Relaxed structures from a DFT study of Re on Si's site in SiC (P63mc); 4H polytype, hexagonal (h) Si site

They can include metastable forms, forms that only their symmetry keeps from distorting, and reference structures, such as a clean host or a free molecule. Many lattices were held, and may come from another functional.

A supercell with the defect (36 C, 1 Re and 35 Si atoms, charge +1, net moment 2 μB), relaxed in r2SCAN:
72
Lattice="9.228 0 0 4.614 7.9917 0 0 0 10.0714" pbc="T T T"
C 1.615 2.707 1.851
C 4.614 2.668 1.883
C 7.613 2.709 1.851
C 3.08 5.325 1.883
C 6.148 5.325 1.883
C 9.228 5.329 1.889
C 4.614 7.903 1.851
C 7.692 7.99 1.889
C 10.764 7.99 1.889
Si 3.11 1.765 2.529
Si 6.12 1.765 2.529
Re 9.228 1.776 2.518
Si 4.614 4.44 2.525
Si 7.683 4.474 2.529
Si 10.773 4.473 2.529
Si 6.178 7.081 2.529
Si 9.228 7.103 2.522
Si 12.278 7.08 2.529
C 3.079 1.776 4.415
C 6.15 1.775 4.414
C 4.614 4.44 4.414
C 7.688 4.442 4.415
C 10.767 4.441 4.414
C 6.153 7.102 4.415
C 9.228 7.103 4.412
C 12.303 7.101 4.415
C 9.228 1.776 4.51
Si 4.614 2.666 5.041
Si 3.078 5.326 5.041
Si 6.15 5.327 5.041
Si 9.228 5.331 5.042
Si 7.693 7.99 5.042
Si 10.763 7.989 5.042
Si 1.566 2.68 5.062
Si 7.662 2.68 5.062
Si 4.614 7.959 5.062
C 1.544 2.667 6.936
C 4.614 2.663 6.922
C 7.685 2.667 6.936
C 6.153 5.328 6.922
C 9.228 5.329 6.924
C 12.303 5.328 6.922
C 4.614 7.985 6.936
C 7.692 7.991 6.924
C 10.765 7.99 6.924
Si 1.543 0.884 7.549
Si 7.685 0.885 7.55
Si 9.228 3.558 7.55
Si 4.614 0.887 7.554
Si 3.084 3.556 7.551
Si 6.144 3.556 7.551
Si 4.614 6.206 7.551
Si 7.69 6.216 7.554
Si 10.766 6.215 7.554
C 1.541 0.886 9.443
C 4.614 0.888 9.449
C 7.687 0.886 9.443
C 3.086 3.557 9.439
C 6.142 3.558 9.439
C 9.229 3.555 9.443
C 4.614 6.204 9.439
C 7.69 6.215 9.449
C 10.766 6.215 9.449
Si 1.549 2.669 10.023
Si 7.68 2.67 10.022
Si 4.613 7.979 10.022
Si 4.614 2.662 10.065
Si 6.153 5.329 10.065
Si 9.228 5.331 10.069
Si 12.302 5.328 10.065
Si 7.693 7.99 10.069
Si 10.763 7.99 10.069

A supercell with the defect (128 C, 1 Re and 127 Si atoms, charge +1, net moment 2 μB), relaxed in r2SCAN:
256
Lattice="12.304 0 0 6.152 10.6556 0 0 0 20.1428" pbc="T T T"
C 6.151 -0.001 1.887
C 1.621 2.711 1.851
C 4.627 2.668 1.883
C 7.677 2.668 1.883
C 10.685 2.706 1.851
C 3.086 5.337 1.883
C 6.152 5.328 1.885
C 9.219 5.336 1.883
C 12.303 5.331 1.888
C 4.612 7.979 1.883
C 7.692 7.98 1.883
C 10.765 7.991 1.887
C 13.841 7.991 1.887
C 6.149 10.566 1.851
C 9.23 10.652 1.888
C 15.375 10.652 1.888
Si 3.12 1.765 2.53
Si 6.153 1.773 2.522
Si 9.187 1.765 2.528
Re 12.308 1.779 2.517
Si 4.62 4.443 2.521
Si 7.686 4.444 2.521
Si 10.751 4.481 2.527
Si 13.856 4.483 2.529
Si 6.153 7.099 2.521
Si 9.23 7.105 2.52
Si 12.304 7.111 2.521
Si 15.379 7.106 2.521
Si 7.718 9.734 2.526
Si 16.888 9.738 2.528
Si 10.773 9.764 2.521
Si 13.835 9.764 2.521
C 3.083 1.778 4.417
C 6.154 1.777 4.413
C 9.225 1.778 4.416
C 4.616 4.442 4.413
C 7.691 4.442 4.413
C 10.764 4.445 4.415
C 13.847 4.445 4.416
C 6.154 7.105 4.413
C 9.23 7.105 4.413
C 12.306 7.106 4.413
C 15.381 7.106 4.413
C 7.693 9.764 4.415
C 10.768 9.769 4.413
C 13.843 9.769 4.413
C 16.918 9.765 4.416
C 12.307 1.778 4.509
Si 6.153 0 5.042
Si 4.622 2.668 5.045
Si 7.684 2.668 5.044
Si 3.083 5.333 5.045
Si 6.153 5.328 5.042
Si 9.223 5.333 5.044
Si 12.304 5.334 5.045
Si 4.614 7.985 5.044
Si 7.691 7.985 5.044
Si 10.767 7.992 5.041
Si 13.842 7.993 5.042
Si 9.233 10.653 5.045
Si 15.376 10.654 5.045
Si 1.569 2.682 5.067
Si 10.737 2.682 5.066
Si 6.153 10.621 5.066
C 3.076 0 6.926
C 6.152 0 6.925
C 9.228 0 6.926
C 1.544 2.667 6.94
C 4.615 2.665 6.927
C 7.689 2.665 6.927
C 10.761 2.667 6.939
C 3.077 5.329 6.927
C 6.152 5.328 6.926
C 9.227 5.328 6.927
C 12.304 5.328 6.926
C 4.614 7.991 6.927
C 7.69 7.991 6.927
C 10.766 7.992 6.925
C 13.842 7.992 6.925
C 6.152 10.65 6.939
Si 1.541 0.886 7.565
Si 4.615 0.887 7.56
Si 7.688 0.887 7.56
Si 10.762 0.886 7.565
Si 3.082 3.555 7.567
Si 6.151 3.552 7.561
Si 9.221 3.555 7.567
Si 12.303 3.555 7.565
Si 4.614 6.215 7.561
Si 7.688 6.215 7.561
Si 10.764 6.216 7.56
Si 13.842 6.216 7.56
Si 6.151 8.871 7.567
Si 9.228 8.878 7.56
Si 12.303 8.879 7.559
Si 15.379 8.878 7.56
C 4.612 0.886 9.45
C 7.688 0.886 9.45
C 10.764 6.214 9.45
C 13.84 6.214 9.45
C 9.226 8.878 9.45
C 12.302 8.878 9.449
C 15.378 8.878 9.45
C 1.536 0.886 9.452
C 10.764 0.886 9.452
C 3.076 3.551 9.454
C 6.15 3.55 9.451
C 9.224 3.551 9.454
C 12.302 3.551 9.452
C 4.612 6.214 9.451
C 7.688 6.214 9.451
C 6.15 8.876 9.454
Si 1.538 2.663 10.076
Si 4.614 2.663 10.076
Si 7.688 2.663 10.076
Si 10.764 2.663 10.076
Si 3.075 5.328 10.076
Si 6.151 5.327 10.075
Si 9.227 5.328 10.076
Si 12.303 5.328 10.075
Si 4.612 7.99 10.076
Si 7.69 7.99 10.076
Si 10.765 7.991 10.074
Si 13.841 7.991 10.074
Si 6.151 10.654 10.076
Si 9.228 10.654 10.075
Si 12.303 10.654 10.074
Si 15.378 10.654 10.075
C 0 0 11.96
C 3.076 0 11.96
C 6.152 0 11.959
C 9.227 0 11.96
C 1.538 2.664 11.96
C 4.614 2.663 11.961
C 7.689 2.663 11.961
C 10.766 2.664 11.96
C 3.076 5.328 11.961
C 6.152 5.328 11.96
C 9.228 5.328 11.961
C 12.304 5.328 11.96
C 4.613 7.991 11.961
C 7.69 7.991 11.961
C 10.766 7.992 11.959
C 13.841 7.992 11.959
Si 3.077 1.776 12.589
Si 6.153 1.776 12.589
Si 9.228 1.776 12.589
Si 12.305 1.777 12.589
Si 4.615 4.44 12.589
Si 7.691 4.44 12.589
Si 10.767 4.441 12.589
Si 13.843 4.441 12.589
Si 6.153 7.104 12.589
Si 9.229 7.105 12.589
Si 12.305 7.105 12.589
Si 15.38 7.105 12.589
Si 7.691 9.768 12.589
Si 10.767 9.768 12.589
Si 13.842 9.768 12.589
Si 16.918 9.768 12.589
C 3.078 1.777 14.482
C 6.154 1.777 14.482
C 9.23 1.777 14.482
C 12.306 1.778 14.482
C 4.616 4.442 14.483
C 7.692 4.442 14.483
C 10.768 4.442 14.482
C 13.844 4.442 14.482
C 6.154 7.106 14.483
C 9.231 7.106 14.482
C 12.306 7.106 14.483
C 15.381 7.106 14.482
C 7.692 9.769 14.482
C 10.769 9.769 14.483
C 13.843 9.769 14.483
C 16.92 9.769 14.482
Si 0.001 0 15.1
Si 3.078 0 15.102
Si 6.153 0.001 15.104
Si 9.228 0 15.102
Si 1.54 2.665 15.1
Si 4.616 2.664 15.101
Si 7.69 2.664 15.101
Si 10.767 2.665 15.1
Si 3.077 5.33 15.101
Si 6.153 5.329 15.102
Si 9.229 5.33 15.101
Si 12.305 5.33 15.102
Si 4.614 7.992 15.101
Si 7.692 7.992 15.101
Si 10.767 7.993 15.104
Si 13.843 7.993 15.104
C 3.078 -0.001 16.992
C 6.152 0 16.994
C 9.226 -0.001 16.991
C 1.54 2.665 16.991
C 4.616 2.663 16.99
C 7.689 2.663 16.99
C 10.765 2.665 16.991
C 3.076 5.33 16.99
C 6.152 5.328 16.992
C 9.228 5.33 16.99
C 12.304 5.33 16.992
C 4.613 7.991 16.99
C 7.692 7.991 16.99
C 10.767 7.992 16.994
C 13.842 7.992 16.994
C 6.152 10.654 16.991
Si 1.54 0.886 17.61
Si 4.614 0.887 17.62
Si 7.688 0.887 17.62
Si 10.762 0.885 17.609
Si 3.081 3.555 17.608
Si 6.151 3.552 17.618
Si 9.222 3.554 17.609
Si 12.303 3.555 17.61
Si 4.614 6.215 17.618
Si 7.689 6.215 17.618
Si 10.765 6.216 17.62
Si 13.842 6.216 17.62
Si 6.151 8.873 17.609
Si 9.228 8.878 17.62
Si 12.303 8.879 17.622
Si 15.379 8.878 17.62
C 1.538 0.885 19.511
C 4.612 0.886 19.518
C 7.688 0.887 19.518
C 10.761 0.884 19.51
C 3.085 3.557 19.504
C 6.15 3.551 19.514
C 9.216 3.557 19.505
C 12.302 3.553 19.511
C 4.613 6.214 19.514
C 7.687 6.214 19.515
C 10.764 6.214 19.518
C 13.84 6.214 19.518
C 6.15 8.866 19.505
C 9.226 8.878 19.518
C 12.302 8.878 19.519
C 15.378 8.878 19.518
Si 1.55 2.671 20.09
Si 4.618 2.663 20.134
Si 7.684 2.663 20.134
Si 10.752 2.669 20.091
Si 3.077 5.332 20.134
Si 6.151 5.327 20.138
Si 9.225 5.331 20.135
Si 12.303 5.331 20.137
Si 4.61 7.987 20.135
Si 7.692 7.987 20.135
Si 10.766 7.991 20.139
Si 13.84 7.991 20.14
Si 6.15 10.641 20.091
Si 9.231 10.652 20.137
Si 12.303 10.654 20.14
Si 15.375 10.652 20.137

A supercell with the defect (36 C, 1 Re and 35 Si atoms, charge +1, net moment 2 μB), relaxed in HSE06 with r2SCAN's correction to the forces for the k-mesh:
72
Lattice="9.2062 0 0 4.6031 7.9728 0 0 0 10.0483" pbc="T T T"
C 1.607 2.698 1.849
C 7.599 2.699 1.849
C 4.602 7.888 1.848
C 4.603 2.662 1.879
C 3.073 5.312 1.879
C 6.133 5.312 1.879
C 9.206 5.316 1.885
C 7.673 7.971 1.885
C 10.738 7.971 1.885
Si 3.105 1.762 2.525
Si 6.107 1.762 2.524
Re 9.209 1.773 2.51
Si 4.605 4.431 2.52
Si 7.667 4.466 2.524
Si 10.749 4.465 2.524
Si 6.166 7.066 2.524
Si 9.208 7.088 2.517
Si 12.251 7.065 2.524
C 3.078 1.778 4.405
C 6.141 1.777 4.405
C 4.609 4.435 4.404
C 7.676 4.438 4.405
C 10.747 4.437 4.405
C 6.145 7.091 4.405
C 9.212 7.093 4.402
C 12.279 7.09 4.405
C 9.212 1.778 4.494
Si 3.075 0.001 5.031
Si 6.137 0.001 5.031
Si 1.565 2.677 5.05
Si 4.606 2.663 5.03
Si 7.647 2.677 5.05
Si 3.074 5.317 5.03
Si 6.138 5.318 5.03
Si 9.209 5.322 5.031
Si 4.606 7.944 5.05
C 1.54 2.66 6.92
C 4.604 2.656 6.907
C 7.667 2.66 6.92
C 3.068 5.315 6.907
C 6.139 5.316 6.907
C 9.207 5.317 6.908
C 4.603 7.967 6.92
C 7.674 7.972 6.908
C 10.739 7.972 6.908
Si 1.537 0.88 7.532
Si 4.601 0.883 7.537
Si 7.664 0.88 7.532
Si 3.075 3.545 7.534
Si 6.127 3.546 7.534
Si 9.204 3.547 7.532
Si 4.601 6.189 7.534
Si 7.67 6.199 7.538
Si 10.738 6.199 7.538
C 1.53 0.878 9.421
C 4.597 0.881 9.427
C 7.662 0.879 9.421
C 3.072 3.544 9.418
C 6.121 3.544 9.417
C 9.2 3.541 9.421
C 4.596 6.184 9.418
C 7.665 6.196 9.427
C 10.734 6.196 9.427
Si 1.542 2.661 9.998
Si 4.6 2.653 10.042
Si 7.658 2.662 9.998
Si 6.135 5.314 10.042
Si 9.203 5.316 10.046
Si 12.27 5.314 10.042
Si 4.599 7.958 9.998
Si 7.671 7.969 10.045
Si 10.734 7.969 10.045

A supercell with the defect (36 C, 1 Re and 35 Si atoms, charge +1, net moment 2 μB), relaxed in PBEsol with r2SCAN's correction to the forces for the k-mesh:
72
Lattice="9.2371 0 0 4.6185 7.9995 0 0 0 10.0796" pbc="T T T"
C 1.607 2.704 1.856
C 4.618 2.67 1.885
C 7.628 2.707 1.854
C 3.082 5.329 1.885
C 6.153 5.33 1.884
C 9.237 5.335 1.89
C 4.617 7.917 1.855
C 7.7 7.998 1.89
C 10.775 7.998 1.89
Si 3.113 1.767 2.533
Si 6.129 1.767 2.532
Re 9.236 1.777 2.523
Si 4.62 4.445 2.528
Si 7.695 4.48 2.532
Si 10.783 4.478 2.532
Si 6.187 7.092 2.532
Si 9.24 7.112 2.524
Si 12.291 7.089 2.533
C 3.089 1.784 4.419
C 6.163 1.784 4.418
C 4.625 4.45 4.418
C 7.702 4.453 4.419
C 10.784 4.452 4.418
C 6.166 7.115 4.418
C 9.243 7.117 4.415
C 12.321 7.114 4.419
C 9.244 1.785 4.507
Si 3.086 0.002 5.046
Si 6.158 0.002 5.046
Si 4.622 2.673 5.045
Si 3.084 5.335 5.045
Si 6.159 5.336 5.045
Si 9.24 5.34 5.046
Si 1.571 2.686 5.064
Si 7.673 2.687 5.064
Si 4.621 7.971 5.063
C 1.546 2.669 6.942
C 4.62 2.665 6.929
C 7.694 2.669 6.942
C 3.078 5.333 6.929
C 6.16 5.334 6.929
C 9.238 5.335 6.93
C 4.619 7.994 6.941
C 7.7 7.998 6.93
C 10.776 7.998 6.93
Si 1.543 0.883 7.555
Si 4.617 0.886 7.561
Si 7.69 0.883 7.555
Si 3.085 3.557 7.557
Si 6.148 3.558 7.557
Si 9.236 3.559 7.555
Si 4.616 6.21 7.557
Si 7.696 6.22 7.561
Si 10.774 6.219 7.561
C 7.687 0.882 9.45
C 3.082 3.555 9.448
C 6.141 3.556 9.448
C 9.231 3.554 9.45
C 4.611 6.205 9.447
C 1.536 0.881 9.45
C 4.612 0.883 9.457
C 7.691 6.216 9.457
C 10.77 6.217 9.457
Si 1.545 2.668 10.032
Si 7.686 2.67 10.03
Si 4.614 7.987 10.03
Si 4.615 2.662 10.074
Si 6.156 5.332 10.074
Si 9.233 5.334 10.077
Si 12.31 5.331 10.074
Si 7.697 7.996 10.077
Si 10.77 7.996 10.077
